Simulation summary

| Crystal | Symmetry | System | Method | Remark | Result |
|---|---|---|---|---|---|
| Ge6SiO8 | F-43m | - | HSE06 | - | ρ 4.053 g/cc; average nearest-neighbor distance 1.819 angstrom; cell parameter a 9.898 angstrom; mean Ge-site bond distance (CN = 2) 1.908 angstrom |
| Si5C | P3m1 | at 2 GPa | GFN1-xTB (tight binding) | without LO-TO splitting | ω_max(Γ) 648 cm^-1 |
| MgIn2GeN4 | I-42m | -1.5% biaxial strain in the (100) plane | PBEsol | without LO-TO splitting | ω_max(Γ) 688 cm^-1 |
| BaHfAs2O8 | C2/m | - | GW (G0W0 from HSE06) | - | calculated Eg 7.26 eV |